With r2SCAN+rVV10, we obtain for the reaction CH3(g) + H* → CH4(g) (abstraction by a radical) at a surface Ge atom next to Ge on 2×1-reconstructed silicon (001) surface passivated with hydrogen (2.36 nm² cell) a ZPE(TS) − ZPE(adsorbed reactants) of 0.00 eV, a ZPE contribution to the barrier height measured from the separated reactants of 0.03 eV, a ΔZPE_ads (pre-reaction state) of 0.02 eV and a zero-point energy correction to the reaction energy (separated reactants to separated products) of 0.20 eV.
Calculations on Ti-site Ge in amorphous TiSi (mean over sites) with DFT-r2SCAN (remark: not checked against measurements; a learned potential made the glass; some hops differ from the host atom's; only 2 sites gave a value; sites were chosen for an easy hop of the host's atom) yield a vacancy-hop activation energy relative to Ti self-diffusion (migration barrier difference minus binding energy) of -0.06 eV.
With DFT-r2SCAN, we obtain for Os<sub>C</sub> in tantalum carbide (Fm-3m) a QTAIM atomic charge q(Os) of -1.52 e, a local magnetic moment on Os of 0 μ_B, a relaxation volume ΔV<sub>rel</sub> of 15.3 Å^3 and a minimum Os-Ta distance of 2.43 angstrom.
With LAK on r2SCAN geometries, we obtain for the O atom (of those within 4 Å) whose 1s level changes most at an O vacancy (charge 0) in non-crystalline In–Ga–Zn oxide with [In]:[Ga]:[Zn] = 1:2:1 (remark: such values missed their lab check; a learned potential made the glass; some sites include a lasting rearrangement of the glass) a mean absolute nuclear quadrupole coupling constant C_Q of oxygen-17 across 32 sites of 4.61 MHz, a minimum magnitude of the ¹⁷O quadrupolar coupling constant C_Q over 32 sites of 1.66 MHz, a highest absolute value of C_Q(¹⁷O) across 32 sites of 6.97 MHz, a 1σ variation over 32 sites in the unsigned ¹⁷O NMR quadrupolar coupling C_Q of 1.25 MHz, a ¹⁷O NMR quadrupolar coupling magnitude abs(C_Q), averaged over the 7 sites with 2 O–Ga and 1 O–Zn bonds each of 5.14 MHz and a ¹⁷O NMR quadrupolar coupling magnitude abs(C_Q), averaged over the 3 sites with 2 O–In and 1 O–Ga bonds each of 4.71 MHz.
Calculations on the gas-phase ligand exchange between Zr(N(CH<sub>3</sub>)<sub>2</sub>)4 and SiH<sub>4</sub> yielding Zr(N(CH<sub>3</sub>)<sub>2</sub>)3(SiH<sub>3</sub>) and HN(CH<sub>3</sub>)<sub>2</sub> with transition-state theory with Eckart tunneling on ωB97M-V//ωB97X-D3(BJ) (remark: not checked against measurements) yield a log10(k<sub>∞</sub>/cm³ molecule⁻¹ s⁻¹) at 100 °C of -28.4, a log10(k<sub>∞</sub>/cm³ molecule⁻¹ s⁻¹) at 200 °C of -25.2, a log10(k<sub>∞</sub>/cm³ molecule⁻¹ s⁻¹) at 300 °C of -23.0 and a log10(k<sub>∞</sub>/cm³ molecule⁻¹ s⁻¹) at 400 °C of -21.4.
Calculations on the product complex of the gas-phase ligand exchange Co(tmeda)Cl2 + AlI3 → Co(tmeda)ClI + AlClI2 (quartet; tmeda: tetramethylethylenediamine) with ωB97X-D3(BJ) yield an Al-Cl internuclear distance for the bond formed in going from reactants to products of 2.19 angstrom and a Mayer bond order of the new Al–Cl bond made by the reaction of 0.86.
Calculations on the reaction CuI* + Al* → AlI* + Cu* on Al-terminated θ-CuAl2(001) precovered with 15.7 Al per nm² (1.46 nm² cell) with r2SCAN+rVV10//rev-vdW-DF2 (remark: this method puts whole depositions too far uphill; the surface itself rearranges; it may split as it lands; an adsorbed state may be short-lived) yield a reaction energy for separately adsorbed reactants and products of -0.11 eV.
Calculations on an O atom (neighbours In at 2.07 Å (which has 5 O), In at 2.12 Å (5 O), In at 2.18 Å (6 O), In at 2.22 Å (6 O)) in amorphous In-Ga-Zn oxide (In:Ga:Zn = 10:1:1) (defect-free, quenched sample 6, 1 eV broadening, energy scale calibrated to ZnO's measured peak) with r2SCAN with a full core hole (remark: not checked against measurements; a learned potential made the glass) yield an O K-edge XAS peak cross-section (1st of 3 peaks) of 1.17 Mb, an O K-edge XAS intensity at the top of peak 2 of 3 (as a cross section) of 0.80 Mb and a maximum cross-section of the 3rd of 3 peaks in the O K-edge absorption spectrum of 0.72 Mb.
With r2SCAN+rVV10, we obtain for an In atom (bonded to 3 C, and to O of the surface) of intact adsorbed InMe3 on bare monoclinic-phase ZrO<sub>2</sub> (-111) substrate (coverage 0.75 per nm²) a minimum bond distance r<sub>min</sub>(In–C) of 2.16 angstrom, a longest In–C bond of 2.27 angstrom, an In–O bond length to the surface of 2.18 angstrom and a vertical position with respect to the top non-H surface atom prior to adsorption of 2.0 angstrom.
With HISS, we obtain for an As dangling bond (backed by two Ga and one As) with O in place of the As near the interface of Al2O3 on As-terminated GaAs(001) (1.2 Å into the GaAs from interface 2, the lower As-terminated (001) face of GaAs against Al2O3) (remark: one site in one model; a nearby site is lower; a lower state of another sort isn't counted; includes a wider rearrangement of the stack; the same calculation in HSE06 missed its lab check) an energy of the 0/-1 transition level relative to the valence-band edge of GaAs of 0.71 eV.
With r2SCAN+rVV10, we obtain for a regular Hf-O bond near the interface of amorphous HfO2 on monolayer MoS2 (1.6 Å into the amorphous HfO2 from interface 1, total charge 0, reaction: Hf-O + H2 → Hf-H + H-O) (remark: one path at one site in one model; only H's modes are counted; not checked against measurements) a ZPE correction to the forward barrier (H) of -0.100 eV, a zero-point vibrational energy (ZPVE) correction to the forward barrier height, deuterium case of -0.071 eV, a zero-point energy correction to the reverse barrier for hydrogen of -0.092 eV, a ZPE correction to the reverse activation energy (D) of -0.065 eV, a zero-point energy of the products minus that of the reactants, with hydrogen of -0.008 eV and a ZPE correction to the reaction energy (D) of -0.006 eV.
Calculations on the reaction Ru(acac)3* → Ru(acac)2* + acac* on Ru(10-15) precovered with 10.6 B per nm² (1.69 nm² cell, acac: acetylacetonate) with harmonic transition-state theory on r2SCAN+rVV10//rev-vdW-DF2 (remark: the same calculation in rev-vdW-DF2 missed its lab check on clean surfaces' barriers; the surface itself rearranges; the program warned about an electronic state; the search may have missed a lower arrangement of the layer; DFT didn't follow the whole path; may be too fast, as any rise to the separated fragments isn't counted) yield a log10(k<sub>f</sub>/s⁻¹) at 200 °C of 6.4, a log10(k<sub>f</sub>/s⁻¹) at 300 °C of 7.7 and a log10(k<sub>f</sub>/s⁻¹) at 400 °C of 8.7.
Calculations on 1-dimethylamino-2-propoxide (dmap*) + CH<sub>3</sub>CH<sub>2</sub>OH* → 1-dimethylamino-2-propanol (Hdmap*) + CH<sub>3</sub>CH<sub>2</sub>O* on Cu(111) (Hdmap: 1-dimethylamino-2-propanol, dmap: 1-dimethylamino-2-propoxide) with r2SCAN+rVV10//rev-vdW-DF2 (remark: the same calculation in rev-vdW-DF2 missed its lab check) yield an activation energy relative to the separately adsorbed reactants of 0.32 eV.
Calculations on one Ar atom in amorphous As2Se3 (at one cell's bottleneck, in a ring of 6 As and 5 Se atoms, centred 2.1 Å from the nearest atom of the undisturbed glass, closest contact Ar to As 3.09 Å, at the transition state) with r2SCAN+rVV10 (remark: a learned potential made the glass; the top is approximate, as no saddle converged) yield a harmonic wavenumber ν̃ of the highest-frequency guest mode in a rigid glass matrix of 180 1/cm and a 2nd highest guest harmonic frequency in the frozen-host approximation of 160 1/cm.
Calculations on interstitial O in Pt2Si (I4/mmm) with DFT-r2SCAN (remark: not checked against measurements) yield a relative formation energy of O (most stable site = 0) under extreme Pt-rich conditions, at which a native defect forms at no energy cost of 0.43 eV.
With TASK on r2SCAN geometries, we obtain for S-doped 3C-SiC (F-43m, 7.6×10²⁰ cm⁻³, 1.56% of Si sites substituted) (periodic array of neutral dopants, at the undoped r2SCAN lattice, site symmetry -43m, no spin-orbit coupling) (remark: the same calculation in HSE06 missed its lab check; another form is close in energy, and other methods may prefer it) a computed Δ(E<sub>C</sub> − E<sub>V</sub>) of the pristine host with the same density n of jellium-compensated electrons of -0.045 eV, an electron effective mass from the plasma frequency (undoped host in jellium, same n) of 0.346 m0 and an unscreened plasma energy ħω_p of the undoped host at the same electron density in jellium of 2.45 eV.
Calculations on an adsorbed Cp layer on the Al-terminated Ni<sub>2</sub>Al<sub>3</sub>(10-11) surface (1.93 nm² cell) with rev-vdW-DF2 (remark: at best metastable in rev-vdW-DF2; a forced packing, past saturation) yield a work function at an adsorbate density of 6.2 nm⁻² of 3.85 eV and a Δq<sub>Bader</sub> per adsorbate (mean, negative for electron gain) at 6.2 nm⁻² of -0.76 e.
Calculations on the recoil ejection of H from the surface of reconstructed a-SiO<sub>2</sub> surface with free OH groups, further modified with 5.5 HF per nm² (kick along the outward normal to the H atom and not to its ligands, which has 1 H-F bond to the surface or its ligands and lies 2.42 Å below the highest atom, 1.45 nm² cell at 0 K, one trajectory after a recoil of 6.378 eV, the departing fragment being the kicked atoms with any ligands that hung on them, less any that have broken away) with r2SCAN molecular dynamics (remark: a learned potential made the glass) yield a backward pull on the departing fragment at 35.71 fs of 0.13 eV/Å.
With DFT-HSE06, we obtain for Pd<sub>i</sub> in FeSi-type ruthenium monosilicide (P2<sub>1</sub>3) (remark: an unsure finite-size correction; a lower state may be missing; spin-orbit coupling matters here, and is left out; less sure for a partly filled d or f shell; this method missed its lab check) a (−1/0) thermodynamic transition level above the valence band edge of 0.38 eV and a (−1/0) thermodynamic transition level below the conduction band edge of 0.36 eV.
Calculations on a Si dangling bond (backed by two Si and one O) with added NH2 near the interface of HfO2 on Si(001) (0.6 Å into the Si from interface 2, the lower (001) face of Si against HfO2) with HISS (remark: one site in one model; shallow levels aren't counted; a lower structure may be missing; the passivant also bonds to other atoms; its depth differs with its charge) yield a stable charge q for E<sub>V</sub> ≤ E<sub>F</sub> ≤ E<sub>C</sub> of Si of 0.00 e.
Calculations on an O atom (bonded to 4 Ga at 1.85 to 2.18 Å) in amorphous oxide of Ga and Zn in the atomic ratio 5:1 (defect-free, quenched sample 4) with DFT-r2SCAN (remark: such values missed their lab check; a learned potential made the glass) yield a ¹⁷O quadrupole coupling C_Q (eQV_zz/h) of 4.17 MHz and an EFG asymmetry parameter η of 0.76.
Calculations on La-doped tetragonal (P42/nmc) HfO<sub>2</sub> with La on 12.5% of cation sites and compensating vacancies on 3.12% of O sites (clamped to the polar phase's (111) plane at 0% biaxial strain, in its own lowest orientation, one quasi-random Hf28La4O62 cell) with HSE06 on r2SCAN+rVV10 geometries (remark: not checked against measurements; the tetragonal cell is distorted, and is tetragonal only on average; nearer to cubic than to tetragonal) yield a HOMO offset relative to the polar Pca2_1 film, with levels aligned at the anions of -0.05 eV and an E<sub>CBM</sub> − E<sub>CBM</sub>(polar Pca21 film), aligned at the anions of 0.01 eV.
With r2SCAN+rVV10, we obtain for the reaction WF6 → WF5* + F* (dissociative adsorption) on monolayer MoS2, with one top S in 16 missing (1.40 nm² cell) (remark: not checked against measurements) a pre-reaction adsorption energy, negative when bound of -0.33 eV and a reaction energy ΔE, separated reactants → product of 0.25 eV.
Calculations on the reaction TiCpCl3* → TiCl3* + (Cp)* on Al-terminated γ-TiAl(110) precovered with 19.0 Ti per nm² (1.37 nm² cell) with harmonic transition-state theory on RPBE//rev-vdW-DF2 (remark: the surface itself rearranges; the layer rearranges into a lower form than its reference; an adsorbed state may be short-lived; it may split as it lands; the barrier may be far too high, as the path may not begin at the reactant's lowest pose; the path may rise further; only an estimate, as no saddle converged; may be too fast, as any rise to the separated fragments isn't counted) yield a log10(k<sub>f</sub>/s⁻¹) at 200 °C of 3.6, a log10(k<sub>f</sub>/s⁻¹) at 300 °C of 5.2 and a log10(k<sub>f</sub>/s⁻¹) at 400 °C of 6.3.